DFT results

When Nb at the (21-31) TB in hcp Ru (substituted for the most compressed Ru atom, one solute atom per 0.93 nm² of grain boundary) is calculated with DFT (r2SCAN) (remark: this method missed its lab check), the segregation energy from a substitutional site in bulk Ru (negative if bound) is 0.16 eV.